* amorphous InGaZnO4 (cooled at 270 K/ps), In atom (bonded to 5 O; to 6 O without the defect; 3.96 Å from the defect) at interstitial H (charge -1; as a hydroxyl; nearest metals Zn at 2.4 Å, Ga at 2.4 Å, Ga at 2.8 Å, Ga at 3.4 Å and Ga at 3.6 Å): r2SCAN meta-GGA (remark: not checked against measurements; a learned potential made the glass; metals trap two of the electrons, and in HSE06 such forms are almost never as stable as charge +1; includes a lasting rearrangement of the glass; without the cell's charged background, about 0.2 eV higher per unit of positive charge; with the core hole its sign may differ) initial-state In 1s binding-energy shift (relative to its element's mean in the defect-free film) -0.43 eV, initial-state In 1s binding-energy shift (relative to the same atom without the defect) -0.19 eV